First-principles data

the reaction AlH2(EtCp)* → AlH2* + (EtCp)* on Al/Ni-terminated NiAl(110) / r2SCAN+rVV10//rev-vdW-DF2 (remark: this method puts whole depositions too far uphill) / reaction energy relative to isolated adsorbed species, without coadsorbate interactions: 0.31 eV
elementary step CH₂CCH* → CH₂C* + CH* on the Ru/Si-terminated (110) surface of RuSi in the CsCl structure type / r2SCAN+rVV10//rev-vdW-DF2 (remark: not checked against measurements) / reaction energy relative to isolated adsorbed species, without coadsorbate interactions: 0.00 eV
otherwise H-covered Si(001)-2×1, reaction SnCl4(g) → SnCl3* + Cl* (dissociative adsorption) at neighbouring atoms of two dimers in one row (bare Si and bare Si), 2.36 nm² cell / ωB97M-V//r2SCAN+rVV10 (remark: not checked against measurements) / E(product) − E(separated reactants): -3.82 eV
SiF(CH₃)₃* dissociation into SiF(CH₃)₂* and CH₃* on Ir(111) / r2SCAN+rVV10//rev-vdW-DF2 (remark: not checked against measurements) / reaction energy relative to isolated adsorbed species, without coadsorbate interactions: -1.03 eV
pristine W(110), reaction Hf(NMe2)4 → C8H23HfN4* + H* (by C-H scission; Hf(NMe2)4 = tetrakis(dimethylamido)hafnium) at a full inhibitor layer of (diethylamino)trimethylsilane (bound by SiMe3(NEt2) → SiC7H18N* + ½ H2; 2.0 per nm²), 1.48 nm² surface unit cell / optB88-vdW//r2SCAN+rVV10 (remark: not checked against measurements; the inhibitors move aside, over an unknown barrier) / ΔE_rxn (separated reactants → adsorbed products): -0.21 eV
step W(OH)F₄* + H* → WF₄* + H₂O* on the Si-terminated (112) facet of the tetragonal phase of WSi₂ / RPBE//rev-vdW-DF2 (remark: this method puts whole depositions too far uphill) / reaction energy relative to isolated adsorbed species, without coadsorbate interactions: 1.01 eV
ALD surface step NH₃* + Cl* → NH₂* + HCl* on Mo(110) with 8.9 nm⁻² of preadsorbed Cl, 1.12 nm² surface supercell / r2SCAN+rVV10//rev-vdW-DF2 (remark: not checked against measurements; the layer rearranges into a higher form than its reference, and a lower one may exist) / reaction energy relative to isolated adsorbed species, without coadsorbate interactions: 0.92 eV
unpassivated clean GaSb(110) surface, reaction N (adatom) + Sb (top layer) → N (top layer) + Sb (adatom) (an adatom's exchange into the top layer), surface cell area 1.58 nm² / RPBE//r2SCAN+rVV10 (remark: not checked against measurements; other bonds change too) / energy of the products relative to the reactants: 0.18 eV